DFT results

Crystal, Space group, Case, Method, Remark, Result
layered perovskite strontium pyroniobate, Cmc21, "-4.5% biaxial strain in the (001) plane, other dimensions held", r²SCAN, -, nearest-neighbor distance averaged over all atoms 1.977 angstrom; shortest O nearest-neighbour distance 1.793 angstrom; distance from O to its farthest first-shell neighbor 2.336 angstrom
Ti2NbSi2C5, P3m1, -, r2SCAN+SOC, -, density of states N(E) averaged over approximately E_F ± 0.2 eV 0.380 states/eV per atom
PbO, P63mc, -, LDA, -, relative energy E_rel (reference: P4/nmm structure) 211.3 meV atom⁻¹
ThCr2Si2-type Rh2BaAs2, -, +1% uniaxial strain along [001], r²SCAN, -, calculated energy band gap 0.00 eV
BiSn3Pd4Ba2, P-4m2, -, PET-OMat-S (machine-learned potential), -, cell volume per atom 25.7 Å³/atom
Al3Cu4PtRu2, P3m1, on the lattice of Co2PtCu4Al3, r²SCAN, -, density of states N(E) averaged over approximately E_F ± 0.2 eV 0.671 states/eV per atom
Au3Cr, P63/mmc, spins up-up-down-down, WC, -, density of states N(E) averaged over approximately E_F ± 0.4 eV 0.494 states/eV per atom; max. atomic spin moment m_s 3.643 Bohr magnetons; energy relative to the ferromagnetically initialized state -79.15 meV per Cr atom
Pd5MnLi4, P4/mmm, -, PBEsol, not the ground state, cell volume per atom 13.1 Å³/atom
CsPO2, P3121, -, PBEsol, -, "C13 5.07 GPa; C33 34.87 GPa; C44 7.43 GPa; Poisson's ratio (Hill) 0.244; speed of sound (longitudinal, polycrystalline) 2.672 km s⁻¹; transverse wave speed c_T in a polycrystalline solid 1.555 km s⁻¹"
Ta3ZrBe8, Fmmm, -, r²SCAN, -, "density of states N(E) averaged over approximately E_F ± 0.4 eV 0.342 states/eV per atom; G_VRH 139.9 GPa; VRH Young's modulus 326.4 GPa; Poisson's ratio (Hill) 0.166; speed of sound (longitudinal, polycrystalline) 6.512 km s⁻¹; transverse wave speed c_T in a polycrystalline solid 4.121 km s⁻¹"
SnU, Pm-3m, -, HSE06, -, cell volume per atom 26.6 Å³/atom
MnIrPt6, I4/mmm, -, r²SCAN, -, cell volume per atom 15.0 Å³/atom
Na2Ga2GeSn, P-6m2, -, PBEsol+SOC, -, formation enthalpy -0.08 eV/atom
Cu4Ag3Rh, P2/m, +1.6% biaxial strain in the (001) plane, r²SCAN, -, cell volume per atom 14.3 Å³/atom
Ga5H9, I4mm, -, r2SCAN+D3(BJ), -, reciprocal of the direction-averaged inverse hole effective mass 0.864 m0; median of the energy distribution of optical transitions 5.682 eV
TiCr2NiO6, R3, -, r²SCAN, -, Debye temperature derived from elastic moduli 697.8 K